Computed values

## Ni₇GaP₂(100) slab (space group No. 139), 7.2-Å-thick slab
WC results
remark: doubtful: it includes the strain energy of another functional's geometry
surface energy: 2.17 J/m²

## V₈Au(110) slab (space group No. 139), 18.8-Å-thick slab
PET-OMAD-S (machine-learned potential) results
surface energy: 2.93 J/m²

## PdPtAs4 (space group P21/c), (001) surface, 9.0 Å film
DFT-PBEsol results
surface energy: 1.11 J/m²

## EuF₃(100) slab (space group No. 62), 9.9-Å-thick slab
DFT-PBEsol results
surface energy: 0.88 J/m²

## Ti₂WB₂(100) slab (space group No. 127), 12.0-Å-thick slab
r2SCAN+D3(BJ)-ATM results
surface energy: 3.82 J/m²

## Ir3Rh (space group I4/mmm), (100) surface, 9.5 Å film
DFT (r2SCAN) results
surface energy: 3.04 J/m²

## ZnAlPS(112̄0) slab (space group No. 160), 17.2-Å-thick slab
PET-MAD-S 1.6+D3(BJ) (machine-learned potential) results
surface energy: 0.94 J/m²

## Mn6Co5Pt (space group Immm), (001) surface, 12.1 Å film
hybrid DFT (HSE06) results
remark: doubtful: it includes the strain energy of another functional's geometry
surface energy: 1.15 J/m²

## AuGaSe₂(101) slab (space group No. 121), 10.3-Å-thick slab
DFT-PBEsol results
surface energy: 0.30 J/m²

## SrScCuSeTe₂(110) slab (space group No. 63), 7.9-Å-thick slab
TM results
remark: doubtful: it includes the strain energy of another functional's geometry
surface energy: 0.62 J/m²

## HfIrIn(101̄0) slab (space group No. 189), 15.5-Å-thick slab
hybrid DFT (HSE06) results
remark: doubtful: it includes the strain energy of another functional's geometry
surface energy: 2.00 J/m²

## CaVGe₃(101̄0) slab (space group No. 194), 21.3-Å-thick slab
DFT-PBEsol results
surface energy: 1.03 J/m²

## In₂AlAs₃(110) slab (space group No. 36), 12.4-Å-thick slab
r2SCAN+rVV10+SOC results
remark: doubtful: it includes the strain energy of another functional's geometry
surface energy: 0.70 J/m²

## Hf₂ZnC(112̄0) slab (space group No. 166), 9.7-Å-thick slab
DFT (LDA) results
remark: doubtful: it includes the strain energy of another functional's geometry
surface energy: 2.79 J/m²

## Ca₆Pd₂Ge(101̄0) slab (space group No. 189), 13.4-Å-thick slab
hybrid DFT (HSE06) results
remark: doubtful: it includes the strain energy of another functional's geometry
surface energy: 0.56 J/m²

## CdHgS₂(100) slab (space group No. 115), 6.2-Å-thick slab
PET-OMat-S (machine-learned potential) results
surface energy: 0.29 J/m²

## AgAt(110) slab (space group No. 216), 14.1-Å-thick slab
optB86b-vdW results
remark: doubtful: it includes the strain energy of another functional's geometry
surface energy: 0.14 J/m²

## MnAu8Cu2 (space group C2/m), (001) surface, 12.1 Å film
PET-OMat-S (machine-learned potential) results
surface energy: 0.97 J/m²

## ZrCu₂Sn(101̄0) slab (space group No. 194), 7.4-Å-thick slab
DFT-PBEsol results
surface energy: 1.90 J/m²

## Ge₅Si₄C(112̄0) slab (space group No. 160), 7.6-Å-thick slab
HISS results
remark: doubtful: it includes the strain energy of another functional's geometry
surface energy: 1.11 J/m²

## HfGe(001) slab (space group No. 225), 16.1-Å-thick slab
DFT-PBEsol results
surface energy: 1.05 J/m²

## Ta₄Nb₅Rh(110) slab (space group No. 123), 9.2-Å-thick slab
DFT (r2SCAN) results
surface energy: 2.39 J/m²

## CaAlSi(100) slab (space group No. 109), 6.3-Å-thick slab
DFT-PBEsol results
surface energy: 1.05 J/m²

## BaCdO₂(001) slab (space group No. 62), 17.9-Å-thick slab
SevenNet-l3i5 (machine-learned potential) results
surface energy: 0.69 J/m²

## MgHfO₃(101̄1) slab (space group No. 148), 17.5-Å-thick slab
SevenNet-l3i5 (machine-learned potential) results
surface energy: 1.39 J/m²

## KRh₂As₂(101) slab (space group No. 139), 11.4-Å-thick slab
PET-OMat-S (machine-learned potential) results
surface energy: 0.77 J/m²

## Cu₂CoBr₄(101) slab (space group No. 121), 14.8-Å-thick slab
r2SCAN+rVV10 results
surface energy: 0.25 J/m²

## 15R-ZnS(112̄0) slab (space group No. 160), 5.7-Å-thick slab
DFT (r2SCAN) results
surface energy: 0.56 J/m²

## SrRhAs (space group P63/mmc), (11-20) surface, 6.2 Å film
DFT (LDA) results
remark: doubtful: it includes the strain energy of another functional's geometry
surface energy: 1.29 J/m²

## BaSF (space group C2/m), (100) surface, 11.7 Å film
SevenNet-0 (machine-learned potential) results
surface energy: 0.45 J/m²

## L12 TiIr3 (space group Pm-3m), (111) surface, 6.6 Å film
r2SCAN+rVV10 results
surface energy: 3.12 J/m²

## Hf2ZrTiN4 (space group P3m1), (11-20) surface, 4.6 Å film
DFT-PBEsol results
surface energy: 2.79 J/m²